DFT results

At the r2SCAN+rVV10 level, the band of the rock of CH3 bonded to Si (the 2nd highest in wavenumber of 3 such; 2 modes per cell) at the reacting site after the step N-H* + SiMe3(NMe2) → N-SiMe3* + HNMe2 on fully passivated Si(100)-2×1 with one NH2 on each dimer atom along one side of the row and one H on each along the other (lateral cell size 1.2 nm²) (remark: not checked against measurements; this method's intensities are noisy on Si and Ge, and weak ones by twofold or more; the product may have lower forms) shows an IR intensity per cell with the field normal to the surface of 6.3 km/mol. According to GGA-PBEsol, the band of the antisymmetric deformation of SiH3 bonded to O (2 modes per cell) at the reacting site after the step Hf-O-H* + SiH3(NiPr2) → Hf-O-SiH3* + HNiPr2 (earlier: HfCl4 binds at O-H and loses Cl as HCl, then H2O replaces the grafted group's Cl with OH, releasing HCl (three times)) on α-cristobalite SiO2(101) surface with 4.9 single silanol groups per nm² (lateral cell size 1.6 nm²) (remark: not checked against measurements; the product may have lower forms; rough, from few k-points) has an integrated IR absorption intensity per cell, summed over both in-plane polarisations of 110 km/mol.